Computed values

According to rev-vdW-DF2, (CH3)3CNH2(ads) → (CH3)3CNH(ads) + H(ads) on Mo(110) at a CH2CHCH2 precoverage of 2.7 nm⁻² (1.12 nm² surface supercell) (remark: the barrier may be too high, as the path starts above the reactants' lowest state) has a N-H distance in the transition state (breaking bond) of 1.36 Å, a magnitude of the transition state's imaginary frequency (rigid slab) of 1293 cm-1, a net Bader charge on the adsorbate in the transition state of -0.39 e and a zero-point correction to the forward barrier of -0.20 eV. According to B3LYP-D4/C-PCM with no outer waters, [Mo(C6H4O2)(OH)2(H2O)2] in water (distorted octahedral, triplet, ligand bound by 2 phenolic O; ligand, in any protonation state: catecholate) has a O-H bond length of the most positive H of 0.973 Å, a zero-point energy of 426.6 kJ/mol and a coordination number of Mo of 6. At the LAK on r²SCAN geometries level, an O atom (bonded to 1 In, 1 Ga and 2 Zn; 3.62 Å from the defect) at an O vacancy holding one H (charge -1; as H on metal; the missing O was bonded to 2 Ga and 1 Zn; nearest metals Ga at 1.4 Å, Ga at 2.1 Å, Zn at 2.6 Å, Ga at 2.9 Å and Ga at 3.1 Å) in amorphous In-Ga-Zn oxide (In:Ga:Zn = 1:2:1) (remark: such values missed their lab check; a learned potential made the glass; it may ionize in a larger cell; metals trap two of the electrons, and in HSE06 such forms are almost never as stable as charge +1; the sign means little, as η is near 1) shows a quadrupole coupling C_Q of ¹⁷O of 2.12 MHz. At the harmonic transition-state theory on rev-vdW-DF2 level, the reaction AlH3(N(CH3)3)* → AlH2(N(CH3)3)* + H* on Al-terminated γ-TiAl(110) precovered with 17.5 Al per nm² (1.37 nm² surface supercell) (remark: this method missed its lab check on clean surfaces' barriers; may be too fast, as any rise to the separated fragments isn't counted) shows a log10 of the forward rate constant in s⁻¹ (200 °C) of 10.2, a log10 of the forward rate constant in s⁻¹ (300 °C) of 10.8, a log10 of the forward rate constant in s⁻¹ (400 °C) of 11.2 and a log10 of the reaction probability per collision from the gas (300 °C) of 0.0. According to r²SCAN, a Zn atom (bonded to 4 O; 2.42 Å from the defect) at interstitial H (charge -1; as a hydroxyl; nearest metals Zn at 2.3 Å, Zn at 2.4 Å, Ga at 2.6 Å, In at 2.6 Å and In at 3.0 Å) in a-In–Ga–Zn–O with cation ratio In:Ga:Zn = 1:3:2 (remark: not checked against measurements; a learned potential made the glass; metals trap two of the electrons, and in HSE06 such forms are almost never as stable as charge +1; without the cell's charged background, about 0.2 eV higher per unit of positive charge; with the core hole its sign may differ) has an initial-state Zn 1s binding-energy shift (relative to its element's mean in the defect-free film) of 0.28 eV and an initial-state Zn 1s binding-energy shift (relative to the same atom without the defect) of 0.68 eV. At the r²SCAN ΔSCF level, the W-Al pair (W(Hf)–Al(Hf)) in monoclinic HfO2 (charge +1, atom: W with 7 O at 1.88 to 2.28 Å, part of the defect) (remark: such values missed their lab check, which had only other elements) shows a core-level W 4f binding-energy shift (relative to W on Hf's site at charge +2) of -0.44 eV, an initial-state part of the W 4f shift (relative to W on Hf's site at charge +2) of -0.48 eV and a final-state (screening) part of the W 4f shift (relative to W on Hf's site at charge +2) of 0.04 eV. According to optB88-vdW//rev-vdW-DF2, the reaction Ru(EtCp)(dmpd)* → Ru(CH3C(CH)CHC(CH2)CH3)(EtCp)* + H* on Ru(10-15) precovered with 5.9 NH per nm² (1.69 nm² cell, dmpd: 2,4-dimethylpentadienyl) (remark: the same calculation in rev-vdW-DF2 missed its lab check on clean surfaces' barriers; the layer rearranges into a higher form than its reference, and a lower one may exist; the search may have missed a lower arrangement of the layer) has an activation barrier from the adsorbed reactant of 0.20 eV, an energy of the transition state relative to the gas-phase reactant of -1.96 eV and an energy of the transition state less that on the clean surface, both relative to the gas of 1.83 eV. According to HSE, substitutional F on the N site near the interface of Al2O3 on GaN(0001) (0.4 Å inside GaN from interface 1, Al2O3/GaN on the (0001) Ga face) (remark: one site in one model; shallow levels aren't counted; includes a wider rearrangement of the stack) has a stable charge with the Fermi level at the VBM of GaN of 2 e and a stable charge with the Fermi level at the CBM of GaN of 0.00 e. According to HSE06 on r²SCAN geometries, an In atom (bonded to 5 O; 2.69 Å from the defect) at an O vacancy (charge +2; the missing O was bonded to 4 In; nearest metals In at 2.3 Å, In at 2.4 Å, In at 2.6 Å, In at 2.7 Å and Ga at 3.3 Å) in a-In–Ga–Zn–O with cation ratio In:Ga:Zn = 3:2:1 (remark: such values missed their lab check, which had only other elements; a learned potential made the glass; the structure isn't a minimum in HSE06; the sign means little, as η is near 1) has a quadrupole coupling C_Q of ¹¹⁵In of -295 MHz. According to ωB97X-D3(BJ), the product complex of the gas-phase protolysis Rh(acac)(cod) + HN(CH3)2 → Rh(N(CH3)2)(cod) + Hacac (singlet; Hacac: acetylacetone (enol), acac: acetylacetonate, cod: 1,5-cyclooctadiene) has a H-O distance (bond that the reaction forms) of 1.00 Å and a H-O Mayer bond order (bond that the reaction forms) of 0.89. At the HISS level, an oxygen vacancy (V_O) in the vicinity of the β-Ga2O3(010)/amorphous SiO2 interface (within a-SiO2, 4.3 Å beyond interface 1, first shell of 2 Si) (remark: one site in one model; a metastable level in HSE06; the same calculation in HSE06 missed its lab check) shows a transition level above valence band of β-Ga2O3 (+1/0) of 1.93 eV. At the r²SCAN level, a Ga atom (bonded to 4 O; 3.84 Å from the defect) at interstitial H (charge -1; as a hydroxyl; nearest metals Zn at 2.4 Å, Zn at 2.5 Å, Zn at 2.5 Å, Ga at 2.5 Å and Zn at 2.9 Å) in a-In–Ga–Zn–O with cation ratio In:Ga:Zn = 1:1:2 (remark: not checked against measurements; a learned potential made the glass; it may ionize in a larger cell; metals trap two of the electrons, and in HSE06 such forms are almost never as stable as charge +1; without the cell's charged background, about 0.2 eV higher per unit of positive charge; with the core hole its sign may differ) shows an initial-state Ga 1s binding-energy shift (relative to its element's mean in the defect-free film) of -0.37 eV and an initial-state Ga 1s binding-energy shift (relative to the same atom without the defect) of 0.03 eV. According to r²SCAN, CaO (Fm-3m) (in shear on (110) along [1-10], other stresses relaxed) (remark: past the first instability in r2SCAN) has a stiffness of the softest long-wavelength acoustic wave (at 14% shear strain) of 42.8 GPa and a stiffness of the softest long-wavelength acoustic wave (at 21% shear strain) of 16.8 GPa. At the transition-state theory on PBEsol with r²SCAN+rVV10's prefactor level, an adsorbed Pt monomer on compressively strained Ir(111) (3%, biaxial) (remark: not checked against measurements) shows a rate per path of hopping in the easiest direction (25 °C) of 4.5e+07 s⁻¹, a rate per path of hopping in the easiest direction (100 °C) of 3.7e+08 s⁻¹, a rate per path of hopping in the easiest direction (250 °C) of 4.2e+09 s⁻¹ and a rate per path of hopping in the easiest direction (400 °C) of 1.6e+10 s⁻¹. According to PBEsol + Landauer transport, magnesium on the Ni sublattice at the Σ3 (111)[1-10] symmetric tilt grain boundary in NiAl with the CsCl structure (1.76 solute atoms/nm²) (remark: the same calculation in r2SCAN missed its lab check on pure metals' clean boundaries; may not be converged) has a specific resistance added to the clean boundary's of 0.060 fΩ m², a specific resistance of 0.739 fΩ m², a mean electron reflection probability of 44.5 % and a Landauer conductance per area of 0.6020 ×10¹⁵ S/m². At the PBE0-D3(BJ)//ωB97X-D3(BJ) level, gaseous CoCp(C4H6) (name: (butadiene)(cyclopentadienyl)cobalt) (remark: not checked against measurements; the double hybrid and the other functionals disagree; a ground state's spin is unsure) shows an adiabatic electron affinity (the anion is rearranged) of 0.27 eV.